Computed values

Formula & Method & Remark & Calculated bandgap with tail states [eV] \\
\hline
amorphous Si58Mg42 oxide & DFT (r2SCAN) & a learned potential made the glass & 4.300 \\
a-Y2O3–SiO2–Al2O3 (30.5 mol% Y2O3, 58.2 mol% SiO2, 11.3 mol% Al2O3) & hybrid DFT (HSE06) & a learned potential made the glass & 5.841 \\
amorphous La51Al29Si20 oxide & DFT (r2SCAN) & a learned potential made the glass & 4.285 \\
a-Ta2O5–SiO2–Al2O3–Sc2O3 (35.5 mol% Ta2O5, 38.7 mol% SiO2, 15.3 mol% Al2O3, 10.5 mol% Sc2O3) & hybrid DFT (HSE06) & a learned potential made the glass & 4.968 \\
a-SiO2–La2O3 (88.9 mol% SiO2, 11.1 mol% La2O3) & DFT (r2SCAN) & a learned potential made the glass & 4.485 \\
a-SiO2–Ta2O5 (79.5 mol% SiO2, 20.5 mol% Ta2O5) & hybrid DFT (HSE06) & a learned potential made the glass & 5.489 \\
a-Mg0.5Si0.5O1.25N0.17 & hybrid DFT (HSE06) & a learned potential made the glass & 4.604 \\
a-SiO2–SrO–Al2O3 (88.2 mol% SiO2, 9.2 mol% SrO, 2.6 mol% Al2O3) & hybrid DFT (HSE06) & a learned potential made the glass & 5.732 \\